DFT results

With r²SCAN, we obtain for ordered Ba0.5Sr0.25Ca0.25 [Cmmm, no. 65] an unscreened plasma frequency of 1.95 eV, a Fermi velocity vF (rms) of 3.21 ×10⁵ m/s, an interconnect figure of merit ρλ of 44.1 ×10⁻¹⁶ Ω m², a minimum unscreened plasma frequency of 0.61 eV, a Drude plasma energy (maximum over directions) of 2.47 eV and a ρλ along the most favorable axis of 27.3 ×10⁻¹⁶ Ω m².
With r²SCAN, we obtain for Sc2Pt2Ga3Al [Cm, no. 8] an unscreened plasma frequency of 4.10 eV, a Fermi velocity vF (rms) of 5.51 ×10⁵ m/s, an interconnect figure of merit ρλ of 17.2 ×10⁻¹⁶ Ω m², a minimum unscreened plasma frequency of 3.30 eV, a Drude plasma energy (maximum over directions) of 4.94 eV and a ρλ along the most favorable axis of 12.0 ×10⁻¹⁶ Ω m².
Calculations on MgAu14Ga [P4/mmm] with r²SCAN yield an unscreened plasma frequency of 6.77 eV, a Fermi velocity vF (rms) of 10.1 ×10⁵ m/s, an interconnect figure of merit ρλ of 11.4 ×10⁻¹⁶ Ω m², a minimum unscreened plasma frequency of 6.67 eV, a Drude plasma energy (maximum over directions) of 6.82 eV and a ρλ along the most favorable axis of 11.3 ×10⁻¹⁶ Ω m².
Calculations on Mg8Au2Ga3 [Cmmm, no. 65] with r²SCAN yield an unscreened plasma frequency of 4.89 eV, a Fermi velocity vF (rms) of 7.52 ×10⁵ m/s, an interconnect figure of merit ρλ of 16.3 ×10⁻¹⁶ Ω m², a minimum unscreened plasma frequency of 4.35 eV, a Drude plasma energy (maximum over directions) of 5.77 eV and a ρλ along the most favorable axis of 11.9 ×10⁻¹⁶ Ω m².
With r²SCAN, we obtain for CuNi2S4 [Cmmm, no. 65] an unscreened plasma frequency of 1.59 eV, a Fermi velocity vF (rms) of 2.36 ×10⁵ m/s, an interconnect figure of merit ρλ of 48.8 ×10⁻¹⁶ Ω m², a minimum unscreened plasma frequency of 1.33 eV, a Drude plasma energy (maximum over directions) of 1.85 eV and a ρλ along the most favorable axis of 37.8 ×10⁻¹⁶ Ω m².
With r²SCAN, we obtain for Ni3RuSi2 [Pmc21, no. 26] an unscreened plasma frequency of 1.71 eV, a Fermi velocity vF (rms) of 1.92 ×10⁵ m/s, an interconnect figure of merit ρλ of 35.2 ×10⁻¹⁶ Ω m², a minimum unscreened plasma frequency of 1.66 eV, a Drude plasma energy (maximum over directions) of 1.80 eV and a ρλ along the most favorable axis of 32.4 ×10⁻¹⁶ Ω m².
With r2SCAN+rVV10, we obtain for YTe2 [Immm, no. 71] an unscreened plasma frequency of 3.86 eV, a Fermi velocity vF (rms) of 7.45 ×10⁵ m/s, an interconnect figure of merit ρλ of 30.6 ×10⁻¹⁶ Ω m², a minimum unscreened plasma frequency of 0.85 eV, a Drude plasma energy (maximum over directions) of 6.29 eV and a ρλ along the most favorable axis of 14.0 ×10⁻¹⁶ Ω m².
With r2SCAN+rVV10, we obtain for CrV2Se4S2 [P3m1, no. 156] an unscreened plasma frequency of 1.32 eV, a Fermi velocity vF (rms) of 2.26 ×10⁵ m/s, an interconnect figure of merit ρλ of 75.6 ×10⁻¹⁶ Ω m², a minimum unscreened plasma frequency of 0.11 eV, a Drude plasma energy (maximum over directions) of 1.61 eV and a ρλ along the most favorable axis of 50.6 ×10⁻¹⁶ Ω m².
Calculations on La2ScRh4Sn3 [P-4m2] with r²SCAN yield an unscreened plasma frequency of 3.12 eV, a Fermi velocity vF (rms) of 3.46 ×10⁵ m/s, an interconnect figure of merit ρλ of 19.3 ×10⁻¹⁶ Ω m², a minimum unscreened plasma frequency of 2.39 eV, a Drude plasma energy (maximum over directions) of 3.43 eV and a ρλ along the most favorable axis of 16.0 ×10⁻¹⁶ Ω m².
Calculations on Sr2Mg7 [R-3m, no. 166] with r²SCAN yield an unscreened plasma frequency of 3.83 eV, a Fermi velocity vF (rms) of 5.37 ×10⁵ m/s, an interconnect figure of merit ρλ of 20.2 ×10⁻¹⁶ Ω m², a minimum unscreened plasma frequency of 3.55 eV, a Drude plasma energy (maximum over directions) of 3.96 eV and a ρλ along the most favorable axis of 19.3 ×10⁻¹⁶ Ω m².
With r²SCAN, we obtain for AmZnSbO [P4/nmm, no. 129] an unscreened plasma frequency of 2.51 eV, a Fermi velocity vF (rms) of 2.98 ×10⁵ m/s, an interconnect figure of merit ρλ of 33.2 ×10⁻¹⁶ Ω m², a minimum unscreened plasma frequency of 0.67 eV, a Drude plasma energy (maximum over directions) of 3.04 eV and a ρλ along the most favorable axis of 24.2 ×10⁻¹⁶ Ω m².
Calculations on SrPd2Ge [Pnma, no. 62] with r²SCAN yield an unscreened plasma frequency of 3.41 eV, a Fermi velocity vF (rms) of 4.71 ×10⁵ m/s, an interconnect figure of merit ρλ of 21.1 ×10⁻¹⁶ Ω m², a minimum unscreened plasma frequency of 2.89 eV, a Drude plasma energy (maximum over directions) of 4.12 eV and a ρλ along the most favorable axis of 15.1 ×10⁻¹⁶ Ω m².
Calculations on PdCuZn [P21/m] with r²SCAN yield an unscreened plasma frequency of 7.40 eV, a Fermi velocity vF (rms) of 9.10 ×10⁵ m/s, an interconnect figure of merit ρλ of 8.40 ×10⁻¹⁶ Ω m², a minimum unscreened plasma frequency of 7.27 eV, a Drude plasma energy (maximum over directions) of 7.54 eV and a ρλ along the most favorable axis of 7.99 ×10⁻¹⁶ Ω m².
With r²SCAN, we obtain for Y2FeCo3 [P63/mmc, no. 194] an unscreened plasma frequency of 3.16 eV, a Fermi velocity vF (rms) of 2.70 ×10⁵ m/s, an interconnect figure of merit ρλ of 16.4 ×10⁻¹⁶ Ω m², a minimum unscreened plasma frequency of 2.97 eV, a Drude plasma energy (maximum over directions) of 3.52 eV and a ρλ along the most favorable axis of 14.2 ×10⁻¹⁶ Ω m².
Calculations on La6Sb3As2Se [C2/m, no. 12] with r2SCAN+rVV10 yield an unscreened plasma frequency of 2.67 eV, a Fermi velocity vF (rms) of 6.21 ×10⁵ m/s, an interconnect figure of merit ρλ of 43.4 ×10⁻¹⁶ Ω m², a minimum unscreened plasma frequency of 2.50 eV, a Drude plasma energy (maximum over directions) of 2.78 eV and a ρλ along the most favorable axis of 39.4 ×10⁻¹⁶ Ω m².
Calculations on Ba(BF4)3 [P63/m, no. 176] with r²SCAN yield an unscreened plasma frequency of 0.18 eV, a Fermi velocity vF (rms) of 0.14 ×10⁵ m/s, an interconnect figure of merit ρλ of 226 ×10⁻¹⁶ Ω m², a minimum unscreened plasma frequency of 0.14 eV, a Drude plasma energy (maximum over directions) of 0.25 eV and a ρλ along the most favorable axis of 124 ×10⁻¹⁶ Ω m².
With r²SCAN, we obtain for V2Mn21C6 [P1, no. 1] an unscreened plasma frequency of 0.91 eV, a Fermi velocity vF (rms) of 0.85 ×10⁵ m/s, an interconnect figure of merit ρλ of 54.4 ×10⁻¹⁶ Ω m², a minimum unscreened plasma frequency of 0.81 eV, a Drude plasma energy (maximum over directions) of 1.02 eV and a ρλ along the most favorable axis of 45.8 ×10⁻¹⁶ Ω m².
Calculations on La2Rh5As2 [P4/mmm, no. 123] with r²SCAN yield an unscreened plasma frequency of 3.24 eV, a Fermi velocity vF (rms) of 4.98 ×10⁵ m/s, an interconnect figure of merit ρλ of 26.0 ×10⁻¹⁶ Ω m², a minimum unscreened plasma frequency of 3.13 eV, a Drude plasma energy (maximum over directions) of 3.29 eV and a ρλ along the most favorable axis of 23.9 ×10⁻¹⁶ Ω m².
Calculations on Ag2Zn2Ga [C2/c, no. 15] with r²SCAN yield an unscreened plasma frequency of 7.41 eV, a Fermi velocity vF (rms) of 12.2 ×10⁵ m/s, an interconnect figure of merit ρλ of 11.5 ×10⁻¹⁶ Ω m², a minimum unscreened plasma frequency of 7.17 eV, a Drude plasma energy (maximum over directions) of 7.76 eV and a ρλ along the most favorable axis of 10.7 ×10⁻¹⁶ Ω m².
Calculations on Y3Rh7Cu2 [R-3m, no. 166] with r²SCAN yield an unscreened plasma frequency of 3.09 eV, a Fermi velocity vF (rms) of 3.21 ×10⁵ m/s, an interconnect figure of merit ρλ of 18.2 ×10⁻¹⁶ Ω m², a minimum unscreened plasma frequency of 1.74 eV, a Drude plasma energy (maximum over directions) of 3.57 eV and a ρλ along the most favorable axis of 14.0 ×10⁻¹⁶ Ω m².
Calculations on Y5Tl4In [P4/mmm, no. 123] with r²SCAN yield an unscreened plasma frequency of 3.79 eV, a Fermi velocity vF (rms) of 4.87 ×10⁵ m/s, an interconnect figure of merit ρλ of 21.4 ×10⁻¹⁶ Ω m², a minimum unscreened plasma frequency of 3.07 eV, a Drude plasma energy (maximum over directions) of 4.10 eV and a ρλ along the most favorable axis of 18.5 ×10⁻¹⁶ Ω m².
With r²SCAN, we obtain for La2Zn5In [Cmcm] an unscreened plasma frequency of 2.60 eV, a Fermi velocity vF (rms) of 3.47 ×10⁵ m/s, an interconnect figure of merit ρλ of 27.4 ×10⁻¹⁶ Ω m², a minimum unscreened plasma frequency of 2.24 eV, a Drude plasma energy (maximum over directions) of 2.92 eV and a ρλ along the most favorable axis of 22.9 ×10⁻¹⁶ Ω m².
Calculations on T2-phase Nb5GeB2 with r²SCAN yield an unscreened plasma frequency of 3.09 eV, a Fermi velocity vF (rms) of 3.78 ×10⁵ m/s, an interconnect figure of merit ρλ of 20.6 ×10⁻¹⁶ Ω m², a minimum unscreened plasma frequency of 2.96 eV, a Drude plasma energy (maximum over directions) of 3.16 eV and a ρλ along the most favorable axis of 19.6 ×10⁻¹⁶ Ω m².
With r²SCAN, we obtain for hexagonal Ni3N an unscreened plasma frequency of 3.03 eV, a Fermi velocity vF (rms) of 2.49 ×10⁵ m/s, an interconnect figure of merit ρλ of 14.7 ×10⁻¹⁶ Ω m², a minimum unscreened plasma frequency of 2.56 eV, a Drude plasma energy (maximum over directions) of 3.81 eV and a ρλ along the most favorable axis of 9.62 ×10⁻¹⁶ Ω m².